HSE06 predicts that P_Si–H complex near the interface of HfO$_2$/SiO$_2$ on Si$_{0.75}$Ge$_{0.25}$(001) strained to Si (7.3 Å beneath interface 1 in Si$_{0.75}$Ge$_{0.25}$, upper (001) Si$_{0.75}$Ge$_{0.25}$–SiO$_2$ interface) (remark: one site in one model; not checked against measurements) has a hydrogen binding energy (positive when bound, relative to the free atom) for a charge-conserving reaction at q = +1 of 0.59 eV.

HISS gives H-decorated O vacancy near the interface of amorphous Hf$_{0.5}$Zr$_{0.5}$O$_2$ on amorphous SiO$_2$ (at a depth of 1.2 Å in amorphous Hf$_{0.5}$Zr$_{0.5}$O$_2$ from interface 1) (remark: one site in one model; not checked against measurements) a hydrogen binding energy (positive when bound, relative to the free atom) for a charge-conserving reaction at q = +1 of 3.71 eV and an E$_{bind}$ of H (isolated-atom reference, positive = stable against loss of the atom), E$_F$ at the amorphous Hf$_{0.5}$Zr$_{0.5}$O$_2$ CBM of 1.97 eV.

HSE06 predicts that the P_Si–H complex near the interface between SiO$_2$ and the polar faces of 4H-SiC (at a depth of 5.8 Å in 4H-SiC, measured from interface 1 between its Si face (0001) and SiO$_2$) (remark: one site in one model; not checked against measurements) has a hydrogen binding energy (positive when bound, relative to the free atom) for a charge-conserving reaction at q = +1 of -0.79 eV.

r2SCAN gives nitrogen substituting for oxygen together with added hydrogen near the amorphous HfO$_2$/amorphous InGa$_3$Zn$_2$O$_8$ interface (at a depth of 2.3 Å in amorphous InGa$_3$Zn$_2$O$_8$ from interface 1) (remark: one site in one model; includes a wider rearrangement of the stack; its depth differs with its charge; the passivant doesn't stay bonded at the defect; not checked against measurements) a hydrogen binding energy (positive when bound, relative to the free atom) for a charge-conserving reaction at q = +5 of 4.25 eV, a hydrogen binding energy (positive when bound, relative to the free atom) for a charge-conserving reaction at q = +4 of 3.00 eV, a binding energy of H relative to a free H atom (positive if bound), Fermi level at the VBM of amorphous InGa$_3$Zn$_2$O$_8$ of 4.35 eV and an energy released on binding a free H atom, with the Fermi level at mid-gap of amorphous InGa$_3$Zn$_2$O$_8$ of 3.59 eV.

r2SCAN predicts that a near-interface V_O–H complex for SiO$_2$ on Si$_{0.75}$Ge$_{0.25}$(001) pseudomorphically strained to Si (at a depth of 0.4 Å in amorphous SiO$_2$ from interface 1) (remark: one site in one model; not checked against measurements) has a hydrogen binding energy (positive when bound, relative to the free atom) for a charge-conserving reaction at q = +1 of 4.58 eV and an energy cost of removing the bound H as a free atom with the Fermi energy at the valence band edge E$_v$ of Si$_{0.75}$Ge$_{0.25}$ of 1.68 eV.

HSE06 gives a Si vacancy with added H near the interface of SiO2 on Si(001) (model 2) (z = 2.7 Å into Si, with z = 0 at interface 1) (remark: one site in one model; includes a wider rearrangement of the stack; not checked against measurements) a hydrogen binding energy (positive when bound, relative to the free atom) for a charge-conserving reaction at q = +1 of 2.79 eV, a hydrogen binding energy (positive when bound, relative to the free atom) for a charge-conserving reaction at q = 0 of 2.89 eV, a hydrogen binding energy (positive when bound, relative to the free atom) for a charge-conserving reaction at q = -1 of 2.96 eV, a binding energy relative to an isolated H atom with the Fermi level at the Si valence band maximum (positive = bound) of 2.81 eV, an E$_{bind}$ (isolated H atom reference, E$_F$ = E$_V$ + E$_g$/2 of Si, > 0 if bound) of 2.89 eV and a dissociation energy to release a free H atom with the Fermi level at the CBM of Si (positive if bound) of 2.96 eV.

r2SCAN predicts that nitrogen substituting for oxygen together with added hydrogen near the amorphous SiO$_2$/amorphous InGaZnO$_4$ interface (at a depth of 6.3 Å in amorphous InGaZnO$_4$ from interface 2) (remark: one site in one model; not checked against measurements) has a hydrogen binding energy (positive when bound, relative to the free atom) for a charge-conserving reaction at q = 0 of 4.28 eV and an E$_{bind}$ of H (isolated-atom reference, positive = stable against loss of the atom), E$_F$ at the amorphous InGaZnO$_4$ CBM of 4.06 eV.

r2SCAN+rVV10 predicts that an O dangling bond (backed by one Si) with added H near the interface of amorphous SiO2 on monolayer MoS2 (at a depth of 0.8 Å in amorphous SiO$_2$ from interface 2) (remark: one site in one model; a lower structure may be missing; the same calculation in HSE06 missed its lab check) has a binding energy relative to a free H atom, positive if bound, Fermi level at the gap center of 1L MoS$_2$ of 4.68 eV and a ΔE$_b$ (positive if bound) vs. a free H atom, E$_F$ = E$_c$ of monolayer MoS$_2$ of 3.82 eV.